formula & space group & system & method & result & measured \\
\hline
GaN & P4$_2$/mnm, No. 136 & - & DFT-r2SCAN & shear modulus (Hill average) 88.98 GPa; Young's modulus (Hill average) 230.0 GPa; elastic constant C11 258.3 GPa; elastic constant C12 142.8 GPa; elastic constant C13 121.6 GPa & GaN (P63mc): Young's modulus 308 GPa (single crystal); GaN (hexagonal, P63mc): shear modulus 121 GPa (Voigt average of measured single-crystal stiffnesses) \\
MgS & P63mc & started as P63mc & PET-OMAD-S (machine-learned potential) & shear modulus (Hill average) 17.00 GPa; Young's modulus (Hill average) 46.28 GPa; energy relative to the P42/mnm structure -24.36 meV/atom; Poisson's ratio (Hill average) 0.361; longitudinal speed of sound in a polycrystal 6.140 km/s; transverse speed of sound in a polycrystal 2.861 km/s & - \\
Hf2Mo2C3N & Pmmm & - & PET-OMat-S (machine-learned potential) & shear modulus (Hill average) 162.9 GPa; Young's modulus (Hill average) 400.9 GPa; Poisson's ratio (Hill average) 0.230; longitudinal speed of sound in a polycrystal 6.528 km/s; transverse speed of sound in a polycrystal 3.865 km/s; elastic Debye temperature 566.4 K & - \\
K$_2$FeGeTe$_4$ & I$\bar{4}$2m, No. 121 & - & DFT-PBEsol & shear modulus (Hill average) 10.05 GPa; Young's modulus (Hill average) 25.86 GPa; elastic constant C11 32.24 GPa; elastic constant C12 13.78 GPa; elastic constant C13 9.19 GPa; elastic constant C33 56.58 GPa & - \\
MgGeSe$_2$ & P$\bar{3}$m1, No. 164 & - & PET-OMAD-S (machine-learned potential) & shear modulus (Hill average) 31.64 GPa; Young's modulus (Hill average) 80.46 GPa; elastic constant C11 92.55 GPa; elastic constant C12 37.57 GPa; elastic constant C13 39.50 GPa; elastic constant C33 111.5 GPa & - \\
In2PAs & P21/m & - & PET-OMAD-S (machine-learned potential) & shear modulus (Hill average) 23.43 GPa; Young's modulus (Hill average) 61.17 GPa; Poisson's ratio (Hill average) 0.305; Vickers hardness (empirical estimate) 3.537 GPa; longitudinal speed of sound in a polycrystal 4.030 km/s; transverse speed of sound in a polycrystal 2.133 km/s & - \\
Ga$_4$AlSb$_5$ & I$\bar{4}$m2, No. 119 & - & PET-OMAD-S (machine-learned potential) & shear modulus (Hill average) 26.74 GPa; Young's modulus (Hill average) 67.70 GPa; elastic constant C11 89.11 GPa; elastic constant C12 19.01 GPa; elastic constant C13 36.45 GPa; elastic constant C33 71.85 GPa & - \\
TlCdInI$_6$ & P312, No. 149 & - & MACE-MPA-0 (machine-learned potential) & shear modulus (Hill average) 3.03 GPa; Young's modulus (Hill average) 8.23 GPa; elastic constant C11 21.04 GPa; elastic constant C12 12.61 GPa; elastic constant C13 7.16 GPa; elastic constant C33 8.01 GPa & - \\